Simulation summary

Q: What does G0W0@r2SCAN (with r2SCAN's spin-orbit coupling added) give for TlGaO3 (No. 194)?
A: The calculated least direct gap by G0W0 with spin-orbit coupling is 1.79 eV and the calculated excess of the least direct gap over the band gap by G0W0 with spin-orbit coupling is 0.10 eV.

Task: estimate the r2SCAN result for CdIn (No. 88).
Answer: shear modulus 10 GPa and Young's modulus 28 GPa

Q: What does r2SCAN give for MgHf2N3 (No. 71)?
A: The width of the clear window above the lowest plasmon is 0.40 eV, the width of the hyperbolic range of photon energy is 0.80 eV, the chroma C* is 34, the lightness L* is 61, the redness a* is 10 and the yellowness b* is 32.

Task: estimate the HSE06 with spin-orbit coupling where it matters, at 300 K result for rock-salt LaN (Fm-3m).
Answer: density-of-states mass of the holes in HSE06 1.30 mₑ